Calculated properties

| Crystal | Space group | Method | Remark | Enthalpy of mixing ΔH_mix from the R3m end members KNbS3 and NaNbS3 [meV/atom] |
|---|---|---|---|---|
| KNa2Nb3S9 | P3m1, trigonal | PET-OMat-S+D3(BJ) (machine-learned potential) | doubtful: the cell and its end members may not have kept one structure | 0.536 |